DFT results

Within hybrid DFT (HSE06), SnCa₂I₃ (R-3m) is found to have a theoretical least direct gap of 1.38 eV and a theoretical band gap with spin-orbit coupling of 1.08 eV.

Within r2SCAN+rVV10, AuTi₃Sb₅ (P-42₁m) is found to have a volume of 21.6 Å³/atom.

FeTlTe₂ (Fdd2) was studied in r2SCAN+rVV10, where its largest atomic moment equals 3.33 μB, its magnetisation equals 0.00 T and its lead of parallel spins over the best other order equals -342 meV per magnetic atom.

Within r2SCAN+rVV10, In2SiSe5 (Cmc21) is found to have a theoretical least direct gap of 1.69 eV.